Calculated properties

PBE gives RbAsF6 [R-3, rhombohedral] (remark: without LO-TO splitting) a highest optical phonon frequency at Γ of 646 cm-1. PBE predicts that Si3Sn [P-4m2] (-1.6% biaxial strain in the (001) plane) (remark: without LO-TO splitting) has a highest optical phonon frequency at Γ of 457 cm-1. CHGNet 0.3.0 (machine-learned potential) predicts that GeC4Si3 [P3m1, trigonal] (P = 5 GPa) has an average volume per atom of 10.8 Å³ per atom. PBE+D3(BJ) predicts that Hf2ZrS6 [C2/m] (-4.5% biaxial strain in the (001) plane, other dimensions held) has an average nearest-neighbor distance of 2.508 angstrom, a shortest center-to-vertex distance in the S coordination polyhedron of 2.503 angstrom and a longest S–neighbour distance in the first coordination sphere of 2.547 angstrom. PBE predicts that Mg2ZnO3 [P-3m1, trigonal] (-1.2% axial strain in the [0001] direction) has an average volume per atom of 9.7 Å³ per atom. PBE predicts that CdZn3Se4 [Amm2, orthorhombic] has a ΔHf of -0.67 eV per atom. PBEsol gives NaSi2N3 [Cmc21, orthorhombic] (shear strain of +1.12% between the [100] and [001] directions) an energy relative to the unstrained structure of 0.369 meV per atom and a shearing stress (τ) of 0.997 GPa. PBEsol predicts that NaBr [Fm-3m, cubic] (lattice fixed to that of NaCl) has a calculated min. direct gap of 4.643 eV. As measured, unstrained NaBr (rock salt, Fm-3m) has a band gap of 7.1 eV (mostly low-temperature values). HSE06@PBE gives Mg3ZnS4 [C2/m, monoclinic] ((010) in-plane biaxial strain of -1.2%) a calculated min. direct gap of 2.995 eV. LDA predicts that Li2SiO3 [Cmc21, orthorhombic] ((001) plane strained biaxially by -3.6%, remaining dimensions unchanged) has a directionally averaged hole effective mass (harmonic mean) of 2.509 m_e. PBEsol gives MnNiP [P-62m, hexagonal] ((11-20) in-plane biaxial strain of -1.6%) a unit-cell parameter a of 5.736 angstrom, a c-axis lattice parameter of 3.349 angstrom, a density ρ of 7.432 g/cm^3, an average nearest-neighbor distance of 2.223 angstrom, a shortest center-to-vertex distance in the Mn coordination polyhedron of 2.295 angstrom and a longest Mn–neighbour distance in the first coordination sphere of 2.644 angstrom. PET-OMat-S+D3(BJ) (machine-learned potential) gives CsRbSn2I6 [P4/mmm, tetragonal] (remark: without LO-TO splitting) a highest optical phonon frequency at Γ of 118 cm-1. HSE06@PBE gives ZnSnCl6 [R-3, rhombohedral] a calculated energy band gap of 2.82 eV. PBEsol predicts that Pt2GeSi [P21/m, monoclinic] ((010) in-plane biaxial strain of +1.5%) has a calculated energy band gap of 0.00 eV. PBE predicts that CoAu2InBi [P3m1] (on the lattice of CoAu2InSb) has a magnetic moment per atom of 0.34 μ_B/atom. PBEsol gives MgCdZnS3 [P3m1, trigonal] a unit-cell parameter a of 3.678 angstrom, a c-axis lattice parameter of 9.039 angstrom, a density ρ of 4.678 g/cm^3 and an average nearest-neighbor distance of 2.576 angstrom.